diffusion of the Ti vacancy along the Σ11 (113)[1-10] symmetric tilt grain boundary in rock-salt TiN was studied in DFT (r2SCAN) (remark: not checked against measurements; not relaxed in its magnetic state), where its segregation energy referenced to the identical defect in bulk TiN (negative values favor segregation) equals -0.40 eV.